Li2Mn3P9O28 in P-1, triclinic
functional: r2SCAN+U
shear modulus μ: 45 GPa
E: 115 GPa

Zn2GeS4 in I-42m
functional: DD-RSH-CAM with spin-orbit coupling
theoretical Eg^dir − Eg (DD-RSH-CAM): 0.00 eV